{"compound": "low quartz (silica)", "system": "defect pair of phosphorus substituting for silicon and arsenic substituting for silicon (P_Si–As_Si), charge -1, spin 1/2, about C1 symmetry, nucleus: O with 1 Si at 1.57 Å and 1 As at 1.93 Å, 1.93 Å from the atom with the most spin", "method": "HSE06 hybrid DFT", "remark": "this charge is never the stable one", "¹⁷O A_iso [MHz]": -18.4, "¹⁷O anisotropic HFCC A_aniso (A∥ = A_iso + 2A_aniso) [MHz]": -9.52, "nuclear quadrupole coupling constant of ¹⁷O [MHz]": -3.30, "asymmetry of the EFG tensor": 0.83, "integrated spin magnetization in the atom's Voronoi volume [electrons]": 0.065, "l = 0 projected spin population in the atom's PAW sphere [electrons]": 0.002}